Calculated properties

## TiN(111) with a full monolayer of O at the next-layer N lattice sites and 1/3 ML H bonded to O, dimethylbis(methylcyclopentadienyl)hafnium adsorbed, 1.62 nm² surface unit cell, gas-phase pressure of 10 Pa
transition-state theory on r2SCAN+rVV10 results
remark: not checked against measurements
log10 θ_mol,eq (fractional, non-reactive) at 250 °C: -4.1

## amorphous HfO2 with 6.7 OH per nm², tetrakis(dimethylamido)hafnium adsorbed on a full inhibitor layer of 1-octanethiol (bound by OctSH + OH* → C8H17S* + H2O; 4.2 per nm²), less one molecule per cell,, 1.19 nm² cell, gas at 10 Pa
transition-state theory on rev-vdW-DF2//r2SCAN+rVV10 results
remark: not checked against measurements; one patch of a glass that a learned potential made; with estimated vibrations
log10 θ_mol,eq (fractional, non-reactive) at 250 °C: -9.4

## a-SiO2 with a surface OH coverage of 4.1 per nm², MoO2Cl2 adsorbed on a full inhibitor layer of phenol (bound by phenol + OH* → C6H5O* + H2O; 4.1 per nm²), less one molecule per cell,, 1.45 nm² surface unit cell, gas-phase pressure of 10 Pa
transition-state theory on HSE06-D3(BJ)//r2SCAN+rVV10 results
remark: not checked against measurements; one patch of a glass that a learned potential made; the slab has a lower form; with estimated vibrations
log10 θ_mol,eq (fractional, non-reactive) at 400 °C: -8.4

## bare W(110) surface, H2 adsorbed on a full inhibitor layer of aniline (bound by aniline → C6H6N* + ½ H2; 2.7 per nm²), 1.48 nm² surface unit cell, gas-phase pressure of 10 Pa
transition-state theory on optB88-vdW//r2SCAN+rVV10 results
remark: r2SCAN+rVV10 missed its lab check on layers' densities and losses
log10 θ_mol,eq (fractional, non-reactive) at 250 °C: -7.4

## bare Cu(111) surface, HfCl4 adsorbed on a full inhibitor layer of acetic acid (bound by AcOH → C2H3O2* + ½ H2; 6.7 per nm²), 1.48 nm² surface unit cell, gas-phase pressure of 10 Pa
transition-state theory on rev-vdW-DF2//r2SCAN+rVV10 results
remark: not checked against measurements; the inhibitors move aside, over an unknown barrier; with estimated vibrations
log10 θ_mol,eq (fractional, non-reactive) at 250 °C: -6.0

## Ru(0001) + (2×2)-O_hcp at θ = 1/4, bis(ethylcyclopentadienyl)ruthenium adsorbed on a full inhibitor layer of (dimethylamino)trimethylsilane (bound by SiMe3(NMe2) → SiC3H9* + C2H6N*; 1.1 per nm²), less one molecule per cell,, 1.76 nm² surface unit cell, gas-phase pressure of 10 Pa
transition-state theory on r2SCAN+rVV10 results
remark: not checked against measurements; with estimated vibrations
log10 θ_mol,eq (fractional, non-reactive) at 250 °C: 0.0